Within r2SCAN+rVV10 shifted to the HSE06 gap, PdCl5 (P-1, triclinic) is found to have a long-wavelength limit of the optical refractive index n∞ of 2.49, an optical dielectric constant of 6.19, a n(589 nm) of 2.34, a static electronic birefringence of 0.584, an optical anisotropy Δn (589 nm) of 0.633 and an optical absorption edge at 1 μm⁻¹ (direct transitions only) of 1.78 eV.